GGA-PBEsol run on CaZnSn (space group P63/mmc) finished: resistivity times mean free path, ρλ (along c) = 42.79 10⁻¹⁶ Ω m²
GGA-PBEsol run on SrMgAl4 (space group P6/mmm), same cell size and shape as SrMgGa4 finished: resistivity times mean free path, ρλ (along c) = 16.09 10⁻¹⁶ Ω m²
r²SCAN run on Y3GeS2 (space group P-3m1) finished: resistivity times mean free path, ρλ (along c) = 25.50 10⁻¹⁶ Ω m²
GGA-PBEsol run on ScAlSi (space group I4/mmm), same cell size and shape as ScAlGe finished: resistivity times mean free path, ρλ (along c) = 14.36 10⁻¹⁶ Ω m²
GGA-PBEsol run on SrIrGe3 (space group I4mm), on the lattice of SrNiGe3 finished: resistivity times mean free path, ρλ (along c) = 13.94 10⁻¹⁶ Ω m²
r²SCAN run on Mo4Ag (space group I4/m) finished: resistivity times mean free path, ρλ (along c) = 8.046 10⁻¹⁶ Ω m²
r²SCAN run on La3MgN (space group P4/mmm) finished: resistivity times mean free path, ρλ (along c) = 18.59 10⁻¹⁶ Ω m²
r²SCAN run on In3P2As (space group P-3m1), -1% [0001] uniaxial strain finished: resistivity times mean free path, ρλ (along c) = 11.45 10⁻¹⁶ Ω m², energy relative to the unstrained cell = 0.525 meV/atom, uniaxial stress, positive in tension = -0.930 GPa
GGA-PBEsol run on MgMo2Au3 (space group P4/mmm), on the lattice of MgMo2Rh3 finished: resistivity times mean free path, ρλ (along c) = 21.92 10⁻¹⁶ Ω m²
r²SCAN run on CoGe2 (space group I4/mcm) finished: resistivity times mean free path, ρλ (along c) = 16.65 10⁻¹⁶ Ω m²
r²SCAN run on LaAuGa3 (space group I4mm), same cell size and shape as LaNiGa3 finished: resistivity times mean free path, ρλ (along c) = 21.29 10⁻¹⁶ Ω m²
r²SCAN run on TaPd2P2 (space group P-3m1), same cell size and shape as ZrPd2P2 finished: resistivity times mean free path, ρλ (along c) = 11.40 10⁻¹⁶ Ω m²